Computed values

AlN (wurtzite), In content 25% of cation sites (0 GPa, one Al36In12N48 quasirandom supercell, lowest of the unconstrained ferroelectric switching paths found, 48 formula units) was studied in LDA (remark: not checked against measurements), where its polarization switching barrier equals 98.5 meV per formula unit.
wurtzite-type AlN ((0001) epitaxial film, 0% biaxial strain, polarization reversal of 48 formula units along the lowest path found without constraints) was studied in PBEsol (remark: not checked against measurements), where its polarization switching barrier equals 93.6 meV per formula unit.
Within r²SCAN, polar orthorhombic (Pca21) HfO2 with Be on 6.25% of the cation sites and compensating vacancies on 3.12% of the O sites (stress-free, one quasi-random Hf30Be2O62 cell, uniform polarization reversal with oxygen crossing the cation planes, through Pbcm) (remark: not checked against measurements) is found to have a polarization switching barrier of 171.7 meV per formula unit, an energy difference between the reversed and initial states at fixed dopant positions of 32.1 meV per formula unit and a half the switched polarization along c of 71.2 μC/cm2.
wurtzite AlN with 6.25% Be on the cation sublattice compensated by V_N on 2.08% of N sites (σ = 0, Al45Be3N47 SQS (one configuration), homogeneous P reversal, wurtzite → h-BN-like → inverted wurtzite) was studied in HSE06 on r2SCAN+rVV10 geometries (remark: not checked against measurements), where its polarization switching barrier equals 185.8 meV per formula unit.
Within r²SCAN, wurtzite Al0.83Sc0.17N with Y on 4.17% of the cation sites (stress-free, one quasi-random Al38Sc8Y2N48 cell, uniform polarization reversal through the layered hexagonal structure) (remark: not checked against measurements) is found to have a polarization switching barrier of 170.9 meV per formula unit and an energy difference between the reversed and initial states at fixed dopant positions of 0.9 meV per formula unit.
Within HSE06 on r2SCAN+rVV10 geometries, strontium-doped HfO2 in the polar Pca2_1 phase, Sr on 3.12% of cation sites with compensating V_O on 1.56% of O sites ((111) film with εxx = εyy = 0% in the film plane, one Hf31SrO63 SQS supercell, all polar units switched together via the tetragonal phase) (remark: not checked against measurements; the tetragonal structure is distorted) is found to have a polarization switching barrier of 63.7 meV per formula unit.
charge-compensated Mo-doped polar orthorhombic ZrO2 (Pca2_1) with Mo on 6.25% and vacancies on 3.12% of the cation sites (fully relaxed, one Zr29Mo2O64 SQS, uniform shift-across (SA) switching path through Pbcm, O passing through the cation planes) was studied in r2SCAN+rVV10 (remark: not checked against measurements), where its polarization switching barrier equals 126.8 meV per formula unit, its energy difference between the reversed and initial states at fixed dopant positions equals 4.7 meV per formula unit and its half the switched polarization along c equals 67.6 μC/cm2.
Within PBEsol, Ga-doped wurtzite Zn0.67Mg0.33O with Ga on 12.5% of cation sites and charge-compensating vacancies on 6.25% of cation sites (σ = 0, Zn23Mg16Ga6O48 SQS (one configuration), homogeneous P reversal, wurtzite → h-BN-like → inverted wurtzite) (remark: not checked against measurements) is found to have a polarization switching barrier of 28.5 meV per formula unit and an energy difference between the reversed and initial states at fixed dopant positions of 14.4 meV per formula unit.